Calculated properties

We ran r2SCAN+U on hexagonal Ba₃MnTi₂O₉ (#186) and found that its maximum sphere-projected spin moment is 2.60 μ_B and its stabilization energy of the best altermagnetic state over the best competing magnetic state is -2.9 meV per magnetic atom.
We ran DFT-r2SCAN on cubic ZrCoPtIn (#216) and found that its maximum sphere-projected spin moment is 1.80 μ_B.
When tetragonal HfNbFe₂ (#123) is calculated with DFT-r2SCAN, the maximum sphere-projected spin moment is 1.55 μ_B.
We ran DFT-r2SCAN on AlPu3S6 (Cmc21) and found that its maximum sphere-projected spin moment is 4.73 μ_B and its stabilization energy of the best altermagnetic state over the best competing magnetic state is -11 meV per magnetic atom.
When CuNiCr2O8 (C2/m) is calculated with r2SCAN+U, the maximum sphere-projected spin moment is 1.66 μ_B.
We ran DFT-r2SCAN on orthorhombic MnPt₆Cu₅ (#65) and found that its maximum sphere-projected spin moment is 3.92 μ_B.
When trigonal Mg₂MnBr₆ (#162) is calculated with r2SCAN+U+rVV10, the maximum sphere-projected spin moment is 4.56 μ_B.
When monoclinic PbMnO₃ (#15) is calculated with r2SCAN+U, the maximum sphere-projected spin moment is 2.56 μ_B, the average spin splitting within 1 eV below the valence band maximum is 0.031 eV, the average spin splitting in the lowest 1 eV of unoccupied states is 0.042 eV and the stabilization energy of the best altermagnetic state over the best competing magnetic state is 1.4 meV per magnetic atom.
When triclinic MnGa₂Te₃S (#1) is calculated with r2SCAN+rVV10, the maximum sphere-projected spin moment is 4.17 μ_B.
When monoclinic NpHf₂Se₆ (#12) is calculated with r2SCAN+rVV10, the maximum sphere-projected spin moment is 3.04 μ_B.
When tetragonal Cs₂ReBr₅F (#107) is calculated with r2SCAN+rVV10, the maximum sphere-projected spin moment is 1.33 μ_B.
When orthorhombic Ac₂PuH₈ (#71) is calculated with DFT-r2SCAN, the maximum sphere-projected spin moment is 4.59 μ_B.
We ran DFT-r2SCAN on orthorhombic Sc₆SnSi₂ (#71) and found that its maximum sphere-projected spin moment is 0.37 μ_B.
We ran DFT-r2SCAN on orthorhombic YCoZn₂ (#63) and found that its maximum sphere-projected spin moment is 1.32 μ_B.
We ran DFT-r2SCAN on orthorhombic Rb₃CoO₂ (#62) and found that its maximum sphere-projected spin moment is 1.67 μ_B and its stabilization energy of the best altermagnetic state over the best competing magnetic state is -2.3 meV per magnetic atom.
When triclinic Sr₂CrNpO₆ (#2) is calculated with r2SCAN+U, the maximum sphere-projected spin moment is 2.42 μ_B.
When monoclinic HgRuCl₆ (#12) is calculated with r2SCAN+rVV10, the maximum sphere-projected spin moment is 1.25 μ_B.
When orthorhombic Ti₃O₅ (#36) is calculated with r2SCAN+U, the maximum sphere-projected spin moment is 0.66 μ_B and the stabilization energy of the best altermagnetic state over the best competing magnetic state is -7.8 meV per magnetic atom.
We ran DFT-r2SCAN on HfTi6Nb (Amm2) and found that its maximum sphere-projected spin moment is 0.71 μ_B.
When orthorhombic ZrCo₆Ga₅ (#65) is calculated with DFT-r2SCAN, the maximum sphere-projected spin moment is 0.93 μ_B.
When Li2Mn3GaO8 (C2/m) is calculated with r2SCAN+U, the maximum sphere-projected spin moment is 3.37 μ_B.
We ran DFT-r2SCAN on trigonal Ba₂TiVS₆ (#164) and found that its maximum sphere-projected spin moment is 0.67 μ_B.
When CoCl2·4H2O (P21/c) is calculated with r2SCAN+U+rVV10, the maximum sphere-projected spin moment is 2.62 μ_B and the stabilization energy of the best altermagnetic state over the best competing magnetic state is -0.4 meV per magnetic atom.
When monoclinic Bi₂MnTiO₆ (#6) is calculated with r2SCAN+U, the maximum sphere-projected spin moment is 4.00 μ_B.
We ran DFT-r2SCAN on VCoPd6 (P4/mmm) and found that its maximum sphere-projected spin moment is 2.31 μ_B.
When YMn4P2 (P42/mnm) is calculated with DFT-r2SCAN, the maximum sphere-projected spin moment is 3.00 μ_B, the average spin splitting within 1 eV below the valence band maximum is 0.070 eV, the average spin splitting in the lowest 1 eV of unoccupied states is 0.067 eV and the stabilization energy of the best altermagnetic state over the best competing magnetic state is 34 meV per magnetic atom.
When tetragonal Rb₃Mn₂Br₇ (#139) is calculated with r2SCAN+U+rVV10, the maximum sphere-projected spin moment is 4.50 μ_B.
We ran r2SCAN+U on clinopyroxene CaMnSi₂O₆ and found that its maximum sphere-projected spin moment is 4.22 μ_B.
We ran DFT-r2SCAN on orthorhombic LiMnSnS₄ (#74) and found that its maximum sphere-projected spin moment is 3.68 μ_B, its average spin splitting within 1 eV below the valence band maximum is 0.054 eV, its average spin splitting in the lowest 1 eV of unoccupied states is 0.053 eV and its stabilization energy of the best altermagnetic state over the best competing magnetic state is 12 meV per magnetic atom.
When orthorhombic RbMnScSe₃ (#63) is calculated with r2SCAN+rVV10, the maximum sphere-projected spin moment is 4.04 μ_B.
When cubic MnFeIrAl (#216) is calculated with DFT-r2SCAN, the maximum sphere-projected spin moment is 3.45 μ_B and the stabilization energy of the best altermagnetic state over the best competing magnetic state is -31 meV per magnetic atom.
We ran DFT-r2SCAN on tetragonal YFe₄B₄ (#86) and found that its maximum sphere-projected spin moment is 1.73 μ_B and its stabilization energy of the best altermagnetic state over the best competing magnetic state is -77 meV per magnetic atom.